MACE-MPA-0 (machine-learned potential) predicts that BaCaCo2Si2 (space group #99) (remark: doubtful: it relaxed to a cell whose proportions differ from the given one's by over 8%) has an elastic stiffness coefficient c44 of 19.59 GPa, a Poisson's ratio (Voigt–Reuss–Hill average) of 0.236, a longitudinal sound velocity v_l (polycrystalline) of 3.938 km s⁻¹, a shear sound speed (polycrystalline) of 2.314 km s⁻¹ and a Θ_D (elastic) of 272.5 K.
EAM (force field) predicts that TaAu2Cu (space group #123) (remark: doubtful: it relaxed to a cell whose proportions differ from the given one's by over 8%) has an elastic stiffness coefficient c44 of 61.31 GPa, a Poisson's ratio (Voigt–Reuss–Hill average) of 0.421, a longitudinal sound velocity v_l (polycrystalline) of 3.054 km s⁻¹, a shear sound speed (polycrystalline) of 1.127 km s⁻¹ and a Θ_D (elastic) of 149.8 K.